Simulation summary

When polar orthorhombic ZrO<sub>2</sub> (space group 29) with cation-site Fe at 12.5% and compensating O vacancies on 3.12% of the O sublattice (fully relaxed, single Zr<sub>28</sub>Fe<sub>4</sub>O<sub>62</sub> SQS) is calculated with r2SCAN+rVV10 (remark: not checked against measurements), the VRH bulk modulus is 179 GPa and the Hill-averaged shear modulus is 82 GPa. We ran r2SCAN+rVV10//rev-vdW-DF2 on conversion of the ring species cyclo[CH<sub>2</sub>CH<sub>2</sub>CH<sub>2</sub>CH<sub>2</sub>CH]* to cyclo[CH<sub>2</sub>CH<sub>2</sub>CH<sub>2</sub>CHCH]* with release of H* onto Al/Co-terminated CoAl(110) (remark: the same calculation in rev-vdW-DF2 missed its lab check; the slab's lower magnetic state isn't used) and found that its activation energy (E<sub>a</sub>) relative to the adsorbed reactant state is 0.04 eV. When antipolar Pbca-HfO<sub>2</sub> with 3.12% of the host cations replaced by gadolinium and 3.12% by niobium (fully relaxed, single Hf<sub>30</sub>GdNbO<sub>64</sub> SQS) is calculated with DFT-LDA (remark: not checked against measurements), the shortest pseudocubic lattice parameter is 4.957 angstrom, the median of the three pseudocubic lattice parameters is 5.009 angstrom and the longest cell edge in the pseudocubic setting is 5.182 angstrom. We ran PBE0-D3(BJ)/SMD//B3LYP-D4 with no outer waters on the binding of neutral C<sub>6</sub>H<sub>8</sub>O<sub>7</sub> to [Sb(OH)<sub>3</sub>] in water yielding [Sb(C<sub>6</sub>H<sub>6</sub>O<sub>7</sub>)(OH)] and 2 H<sub>2</sub>O (ligand, in any protonation state: citrate) (remark: not checked against measurements, and ωB97M-V/SMD's mean absolute error on binding constants is 8.1 log units) and found that its decimal logarithm of the equilibrium constant K at 25 °C is 4.7. We ran rev-vdW-DF2 on cyclo[BBB] adsorbed on Rh(111) (remark: some starts fell apart, so it may be short-lived) and found that its shortest interfacial B–Rh bond, adsorbate B to surface Rh is 2.01 angstrom and its longest B–B bond in the adsorbed species is 1.86 angstrom. We ran HSE06 hybrid DFT on Cr_Mo+V_Se defect complex in free-standing 2H-MoSe<sub>2</sub> single layer (remark: may be a broken-symmetry spin state; such sites, shapes and spins missed their lab check) and found that its total spin moment, charge state 0 is 2 μB, its total spin moment, charge state -1 is 1 μB and its total spin moment, charge state -2 is 2 μB. We ran PBEsol ΔSCF on r2SCAN+rVV10 geometries on a C atom (bonded to 2 C and Bi; one of 3 alike) of gaseous triphenylbismuth (BiPh3) (isolated molecule) (remark: its lab check passed, but lacked some of these elements) and found that its E<sub>B</sub>(C 1s) (E<sub>vac</sub> = 0, calibrated to one experimental line) is 289.44 eV and its ΔE<sub>B</sub>(C 1s) relative to C bound to 4 H in CH<sub>4</sub>(g) is -1.40 eV. When the gas-phase reaction AsH2(NHtBu) → AsH2 + NHtBu is calculated with ωB97M(2)//PBE0-D3(BJ) (remark: not checked against measurements), the enthalpy of bond dissociation at 298 K is 256.1 kJ mol⁻¹. When an In atom (bonded to 5 O; to 4 O without the defect; 3.92 Å from the defect) at an O vacancy (charge 0; the missing O was bonded to 2 In and 1 Zn; nearest metals In at 1.7 Å, Zn at 2.0 Å, In at 2.2 Å, In at 3.1 Å and Zn at 3.8 Å) in amorphous In-Zn oxide (In:Zn = 1:1) is calculated with HSE06 on r2SCAN geometries (remark: such values missed their lab check, which had only other elements; a learned potential made the glass), the ¹¹⁵In quadrupolar coupling constant C_Q is -241 MHz. When the gas-phase DI channel e⁻ + TaF<sub>2</sub>(OH) → 2e⁻ + TaF(OH)⁺ + F is calculated with PBE0-D3(BJ)//ωB97X-D3(BJ) (remark: not checked against measurements), the 0 K thermochemical threshold energy is 13.74 eV. We ran ωB97M-V//ωB97X-D3(BJ) on the gas-phase dissociative ionization e⁻ + GeMeF3 → GeF3⁺ + CH3 + 2 e⁻ (remark: not checked against measurements) and found that its 0 K thermochemical threshold energy is 13.77 eV. When a Ga atom (bonded to 4 O; 3.94 Å from the defect) at an O vacancy holding one H (charge +1; as H on metal; the missing O was bonded to 1 In and 2 Zn; nearest metals Zn at 1.8 Å, Zn at 1.9 Å, In at 2.8 Å, Zn at 2.8 Å and Zn at 3.3 Å) in amorphous In-Ga-Zn oxide (In:Ga:Zn = 1:1:2) is calculated with r2SCAN meta-GGA (remark: not checked against measurements; a learned potential made the glass; without the cell's charged background, about 0.2 eV higher per unit of positive charge; with the core hole its sign may differ), the initial-state ΔBE(Ga 1s) vs. the Ga mean in the defect-free film is -0.09 eV and the ΔE<sub>B</sub>(Ga 1s, initial state) with respect to the same site in the defect-free cell is -0.02 eV. We ran HSE06 (relaxed in HSE06) on self-trapped holes (a peroxide at charge +2) in amorphous In-Ga-Zn oxide (In:Ga:Zn = 4:1:1) (mean over sites at the top of the valence band) (remark: a learned potential made the glass; not checked against measurements, and a related check on crystals missed) and found that its (2+/0) charge transition level below the CBM is 1.28 eV, its (2+/+) charge transition level below the CBM is 0.91 eV, its (+/0) charge transition level below the CBM is 1.66 eV, its (2+/0) charge transition level above the VBM is 1.00 eV, its (2+/+) charge transition level above the VBM is 1.37 eV and its (+/0) charge transition level above the VBM is 0.62 eV. We ran ωB97M-V/SMD//B3LYP-D4 on neutral hydrolysis of the Zr–N bond of Zr(OH)<sub>3</sub>-NHZr(OH)<sub>3</sub> (a model cluster for the oxidized zirconium nitride surface) in water (+3 explicit H2O, pure H2O, hydrolysis) (remark: this method missed its lab check; no saddle was found, so a constrained structure stands in for it; includes the metal's uptake of water; the metal may hold too few waters; forms with a further bridge, which can be much lower, were left out) and found that its relative electronic energy of the Zr–N cleavage transition state (separated reactants as zero) is -136.4 kJ mol⁻¹. We ran rev-vdW-DF2//r2SCAN+rVV10 on OH-bearing a-Al<sub>2</sub>O<sub>3</sub> + 0.9 HCl(ads)/nm² in a rearranged geometry (lateral cell area of 1.11 nm²) (remark: a rebuilt layer, which a real surface needn't reach; one patch of a glass that a learned potential made) and found that its shift of the vacuum level from the unmodified surface, relative to the potential deep in the slab is 0.90 eV. We ran r2SCAN meta-GGA on a N–Al defect pair (N<sub>Si</sub>–Al<sub>Si</sub>) in diamond cubic silicon in No. 227 (minimum-energy configuration at every charge state) and found that its lowest eigenvalue of the elastic dipole tensor in charge state -1, with the Fermi level at the VBM (positive for lattice expansion) is -14.0 eV, its median eigenvalue of P<sub>ij</sub> for q = -1 and E<sub>F</sub> = E<sub>v</sub> (positive = lattice expansion) is -13.3 eV and its maximum eigenvalue of the elastic dipole tensor P<sub>ij</sub> for q = -1 and E<sub>F</sub> = E<sub>VBM</sub> (positive = expansive) is 1.5 eV. When the etch step *Zn + *OH + HBr(g) → *Zn-Br + H2O(g) (HBr turning OH into H2O, with its Br going to Zn) on amorphous InGaZnO<sub>4</sub> surface with an OH density of 6.9 nm⁻² (lateral cell area of 1.16 nm²) is calculated with r2SCAN+rVV10 (remark: one patch of a glass that a learned potential made; the surface is metastable, as it has a lower form), the Zn-Br distance of the newly formed bond in the product is 2.55 angstrom. We ran rev-vdW-DF2//r2SCAN+rVV10 on the reaction Zr* + 4 F* + Al(CH3)3(g) → Zr vacancy + ZrF3(CH3)(g) + AlF(CH3)2(g) at a top Zr atom (originally bonded to 6 F) on amorphous-state ZrF<sub>4</sub> (lateral cell area of 1.39 nm²) (remark: r2SCAN+rVV10 missed its lab check on which materials etch; one site of one small amorphous model) and found that its net reaction energy per atom removed is 2.62 eV. We ran r2SCAN+rVV10 on the short-circuited Pt/PbTiO<sub>3</sub>/Pt heterostructure (tetragonal P4mm film, all layers (001)-oriented) (17 cation planes thick, ending in TiO2, fcc Pt strained to fit the film, abrupt single-domain model, with Nb in place of all the outermost cations at its top interface, polarized away from the top interface, planes counted from the interface that the polarization points away from) (remark: not checked against measurements) and found that its local cation–anion polar displacement normal to the interface at cation plane 13 is 0.35 angstrom, its local cation–anion polar displacement normal to the interface at cation plane 14 is 0.49 angstrom, its local cation–anion polar displacement normal to the interface at cation plane 15 is 0.35 angstrom, its local cation–anion polar displacement normal to the interface at cation plane 16 is 0.45 angstrom and its local cation–anion polar displacement normal to the interface at cation plane 17 is 0.44 angstrom. When N loss from Ta(CH<sub>3</sub>O)<sub>3</sub>N* to give Ta(CH<sub>3</sub>O)<sub>3</sub>* and N* on N-terminated ε-TaN(10-11) is calculated with harmonic transition-state theory on RPBE//rev-vdW-DF2 (remark: the saddle is mainly another motion than the bond's breaking), the log10 k<sub>f</sub>(200 °C) in s⁻¹ is -7.5, the log10 k<sub>f</sub>(300 °C) in s⁻¹ is -4.0, the log10 k<sub>f</sub>(400 °C) in s⁻¹ is -1.5 and the log10(k<sub>rev</sub>/s⁻¹) at 300 °C, per site at unit coverages is 2.7. When a Ga atom (bonded to 5 O; 2.69 Å from the defect) at interstitial H (charge -1; as H on metal; nearest metals Ga at 1.7 Å, Ga at 2.0 Å, Ga at 2.2 Å, Ga at 2.7 Å and Ga at 2.9 Å) in gallium zinc oxide (amorphous, 5 Ga per 1 Zn) is calculated with HSE06 on r2SCAN geometries (remark: such values missed their lab check; a learned potential made the glass; usually not the lowest form at this charge), the gallium-71 quadrupolar coupling C_Q is 23.4 MHz. We ran optB88-vdW//rev-vdW-DF2 on the reaction SiClF* → SiCl* + F* on Si-terminated tetragonal MoSi2(112) (remark: the same calculation in rev-vdW-DF2 missed its lab check; the saddle has no imaginary mode on a rigid slab; the surface itself rearranges) and found that its activation energy (E<sub>a</sub>) relative to the adsorbed reactant state is 0.76 eV. When the C self-interstitial in 3C-silicon carbide in No. 216 (3C polytype, charge state 0, S = 1, approximately D<sub>2d</sub> symmetry) is calculated with PBEsol on HSE06 geometries (remark: not a gapped ground state in this method), the total spin-up minus spin-down population of the C atoms is 1.44 electrons and the total spin-up minus spin-down population of the Si atoms is 0.56 electrons. We ran optB88-vdW//r2SCAN+rVV10 on the reaction Ru(tmm)(CO)3 → Ru(tmm)(CO)2* + CO* (Ru(tmm)(CO)3 = tricarbonyl(trimethylenemethane)ruthenium) at a full inhibitor layer of (dimethylamino)trimethylsilane (bound by SiMe3(NMe2) → SiC5H14N* + ½ H2; 2.0 per nm²) on bare W(110) surface (lateral cell area: 1.48 nm²) (remark: not checked against measurements; the inhibitors move aside, over an unknown barrier) and found that its reaction energy from the separated reactants to the adsorbed products is -2.90 eV.